DFT results

Task: estimate the hybrid DFT (HSE06) result for a La(Hf)-V(O) pair in hafnium zirconate (#7) (polar orthorhombic phase, Hf and Zr in alternate (001) planes, charge +2, spin 1/2, on the O site with 2 Hf and 1 Zr at a mean 2.11 Å, about C1 symmetry, nucleus: O with 2 Hf at 2.05 to 2.12 Å and 1 Zr at 2.16 Å, 2.68 Å from the atom with the most spin) (remark: the defect's images may have set the spin's place).
Answer: net p spin on the atom (in its PAW sphere) 0.037 electrons

Task: estimate the hybrid DFT (HSE06) result for Ge on Zr's site next to Hf on Zr's site in monoclinic ZrO2 (P21/c) (charge -1, spin 1/2, about C1 symmetry, nucleus: O with 3 Zr at 2.08 to 2.19 Å, 2.57 Å from the atom with the most spin) (remark: this charge is never the stable one).
Answer: net p spin on the atom (in its PAW sphere) 0.023 electrons

Task: estimate the hybrid DFT (HSE06) result for the point defect Mn(Ti) in tetragonal strontium titanium oxide (charge 0, spin 3/2, about C1 symmetry, nucleus: O with 1 Ti at 1.92 Å, 1 Mn at 1.95 Å and 2 Sr at 2.66 to 2.69 Å, 1.95 Å from the atom with the most spin) (remark: some of the distortion may be the host's own; its structure isn't quite that of the measured centre).
Answer: net p spin on the atom (in its PAW sphere) -0.005 electrons

Task: estimate the hybrid DFT (HSE06) result for F on O's site next to Hf on Al's site in alpha-Al2O3 (R-3c) (charge +1, spin 1/2, about C1 symmetry, nucleus: O with 3 Al at 1.81 to 1.96 Å and 1 Hf at 2.12 Å, 2.12 Å from the atom with the most spin).
Answer: net p spin on the atom (in its PAW sphere) 0.024 electrons

Task: estimate the hybrid DFT (HSE06) result for a Li(Al)-V(N) pair in wurtzite aluminium nitride (#186) (charge +2, spin 1/2, about Cs symmetry, nucleus: N with 4 Al at 1.89 to 1.90 Å, 2.9 Å from the atom with the most spin, mean of 2 alike).
Answer: net p spin on the atom (in its PAW sphere) 0.036 electrons

Task: estimate the hybrid DFT (HSE06) result for the point defect Zn(Y) in bixbyite yttrium(III) oxide (charge +1, spin 1, on the Y site with 6 O at a mean 2.28 Å, about C2 symmetry, nucleus: O with 1 Zn at 2.17 Å and 3 Y at 2.32 to 2.38 Å, 2.94 Å from the atom with the most spin, mean of 2 alike) (remark: a lower, rearranged state exists).
Answer: net p spin on the atom (in its PAW sphere) 0.069 electrons

Task: estimate the hybrid DFT (HSE06) result for the point defect Ag(Hf) in monoclinic hafnium dioxide (#14) (charge -2, spin 1/2, about C1 symmetry, nucleus: O with 3 Hf at 2.08 to 2.20 Å and 1 Ag at 2.13 Å, 2.13 Å from the atom with the most spin).
Answer: net p spin on the atom (in its PAW sphere) 0.063 electrons

Task: estimate the hybrid DFT (HSE06) result for a N(O)-V(Mg) pair in magnesia (#225) (charge -1, spin 1, about C2v symmetry, nucleus: O with 5 Mg at 1.99 to 2.06 Å, 3.05 Å from the atom with the most spin, mean of 4 alike).
Answer: net p spin on the atom (in its PAW sphere) 0.021 electrons